| Formula | Space group | Functional | O 2p orbital occupancy per atom | Mean energy of the filled oxygen 2p states measured from the valence band edge [eV] |
|---|---|---|---|---|
| monoclinic Ni2CoP2O8 | P21, monoclinic | r²SCAN+U | 5.1 | -3.84 |